First-principles data

Formula & Space group & Case & Method & Remark & Result & experiment \\
\hline
ordered W₀.₅Mo₀.₅Se₁.₅Te₀.₅ & P3m1, #156 & (0001) plane strained biaxially by -3.6% & DFT (r2SCAN) & - & computed direct gap E_g,dir 1.254 eV & - \\
SiC₃O₈ & C2, #5 & - & DFT (LDA) & - & hole effective mass m_h* harmonically averaged over directions 1.748 m_0 & - \\
TiNb₂CN₂ & P3m1, #156 & [112̄0] axis strained uniaxially by +1.2% & DFT (PBEsol) & - & V/N 10.3 A^3/atom & - \\
RhPd & P4/mmm & -1.2% uniaxial strain along [110] & MACE-MPA-0 (machine-learned potential) & without LO-TO splitting & top zone-centre optical mode 189 cm-1 & - \\
CsKMgSe₂ & P4̄m2, #115 & - & GLLB-SC & - & CBM effective mass 0.37 m_0 & - \\
ZrMo₅N₆ & C2/m, #12 & - & PET-OMAD-S (machine-learned potential) & without LO-TO splitting & top zone-centre optical mode 617 cm-1 & - \\
ordered Si₀.₅Ge₀.₅ & Pm, #6 & [001] axis strained uniaxially by -1% & Tersoff (force field) & - & E_strained − E_unstrained 0.958 meV/atom; uniaxial stress σ (positive in tension) -1.435 GPa & - \\
HfZr₂N₃ & Immm, #71 & - & DFT (r2SCAN) & - & computed bandgap energy 0.00 eV & - \\
MgV₂O₄ & I4₁/amd, #141 & (001) plane strained biaxially by -0.5% & CHGNet 0.3.0 (machine-learned potential) & - & E_strained − E_unstrained 0.036 meV/atom; half-trace of the in-plane stress tensor (compression negative) -0.213 GPa & - \\
Sc₂Fe₃Ge₅ & Ibam, #72 & - & DFT (PBE) & - & V/N 15.3 A^3/atom & - \\
LiInV₂O₆ & P4/mmm, #123 & - & DFT (PBEsol) & - & V/N 10.5 A^3/atom & - \\
FeNiAgPb & P4mm, #99 & - & PET-OMat-S (machine-learned potential) & - & G_H 8.02 GPa; Hill Young's modulus E_H 23.28 GPa; elastic tensor component C11 81.53 GPa; elastic tensor component C12 80.06 GPa; elastic tensor component C13 70.27 GPa; elastic tensor component C33 104.5 GPa & - \\
Mg₂Cu & Fddd, #70 & [010] axis strained uniaxially by -2% & EAM (force field) & doubtful: it relaxed to a cell whose proportions differ from the given one's by over 8% & E_strained − E_unstrained 1.336 meV/atom; uniaxial stress σ (positive in tension) -1.106 GPa & - \\
GeTiO3 & P4mm & - & DFT (PBEsol) & doubtful & CBM effective mass 1.16 m_0 & - \\
TiO & P-62m & - & DFT (PBEsol) & - & ΔH_f -2.74 eV/atom & TiO (phase not stated): formation enthalpy -542.7 kJ/mol (298.15 K) \\
HfZrSe4 & - & sheet, +1% uniaxial strain along a shortest lattice vector & hybrid DFT (HSE06) & - & electron affinity 4.90 eV & - \\